r²SCAN+U predicts that Zn₃FeB₆O₁₃ (space group Cm) has a bulk modulus of 199 GPa. r²SCAN+U predicts that MoO(SO₄) (space group P4/n) has a shear modulus of 46 GPa and a Young's modulus of 115 GPa. r²SCAN+rVV10 gives the (001) surface plane of LaSnS (space group P4/nmm) a surface energy of 0.76 J/m2. r²SCAN+U gives Tl2NiMnO6 (space group R3) a density-of-states mass of the electrons of 0.21 mₑ, a density-of-states mass of the holes of 3.96 mₑ, an electrons' least distance to the next band, among the states near their edge of 1.42 eV, an electron mass in the lightest direction of 0.25 mₑ, an electron mass in the heaviest direction of 0.36 mₑ and a distance from the electrons' edge to the other spin's of 0.04 eV. DFT (r2SCAN) gives WAlGe (space group C2/c) a density of 10.47 g/cm³, an energy above competing phases of 120 meV/atom, a cohesive energy of 5.12 eV/atom and a states at Fermi level of 0.47 per eV per atom. r²SCAN+rVV10 gives ScRhO₃ (space group R3c) a density of 5.91 g/cm³, an energy above competing phases of 23 meV/atom and a cohesive energy of 6.12 eV/atom. Boltzmann equation in PET-MAD, on a structure that the potential relaxed and DFT didn't predicts that MgTe (space group F-43m) (temperature: 300) has a share of the lattice thermal conductivity that is tunnelling between modes at 300 K by the Boltzmann equation in a learned potential of 1.06 %, a share of the heat-carrying phonons' scattering that is by four-phonon collisions at 300 K by the Boltzmann equation in a learned potential of 19.8 %, a free path beyond which half of the heat is carried at 300 K by the Boltzmann equation in a learned potential of 153.3 nm, a lattice thermal conductivity along a at 300 K by the Boltzmann equation in a learned potential of 17.02 W/(m K), a lattice thermal conductivity along b at 300 K by the Boltzmann equation in a learned potential of 17.02 W/(m K) and a lattice thermal conductivity along c at 300 K by the Boltzmann equation in a learned potential of 17.02 W/(m K). DFT (r2SCAN) predicts that VCu₅AgBe₃ (space group P4mm) has a bulk modulus of 144 GPa.